* VKCl6 (No. 148): DFT (LDA) shear modulus (Hill average) 10.31 GPa, Young's modulus (Hill average) 27.36 GPa, elastic constant C11 38.73 GPa, elastic constant C12 19.00 GPa, elastic constant C13 18.43 GPa
* Al3In2As2Sb3 (No. 160), ε_biax = -1.5% in the (0001) plane: DFT (r2SCAN) lowest optical phonon at the zone centre (negative if imaginary) 35.16 cm⁻¹
* SnCd4S3Se2 (No. 44): hybrid DFT (HSE06) formation energy -0.57 eV/atom
* TiIr (Cmmm): DFT-PBEsol lowest optical phonon at the zone centre (negative if imaginary) 100.9 cm⁻¹
* Na3Cs2H5 (No. 12): PBEsol+D3 (remark: doubtful) electron effective mass 0.51 m_e
* CuCd2Pt3 (No. 164), in the Pt3Ag2Cu lattice: DFT-PBEsol calculated band gap 0.00 eV
* AlIn2Sc (No. 123), in the YIn2Al lattice: PET-OMAD-S (machine-learned potential) lowest optical phonon at the zone centre (negative if imaginary) 75.04 cm⁻¹
* GaIn3P3As (No. 8), ε_biax = -1.2% in the (001) plane: hybrid DFT (HSE06) (remark: without LO-TO splitting) highest zone-center phonon 363 cm-1